Computed values

When Zr6Ge2N [P-31m] (-1% biaxial strain in the (11-20) plane) is calculated with HISS, the DOS within ~0.2 eV of E_F is 0.451 states/eV per atom, the E_strain is -0.316 meV per atom and the average in-plane normal stress (+ tensile, − compressive) is -0.864 GPa.